First-principles data

crystal & space group & method & ε$_∞$ & lattice contribution to the static dielectric constant & optical refractive index & linear birefringence & optical reflectivity at photon energies below E$_g$ & α$_{el}$ [Å³ per formula unit] \\
\hline
monoclinic Ca$_4$DyO(BO$_3$)$_3$ & No. 8 & r2SCAN & 3.03 & 7.17 & 1.74 & 0.037 & 0.073 & 21.4 \\
monoclinic Ag$_2$CdSiTeS$_3$ & No. 8 & r2SCAN & 6.68 & 3.24 & 2.58 & 0.115 & 0.195 & 30.2 \\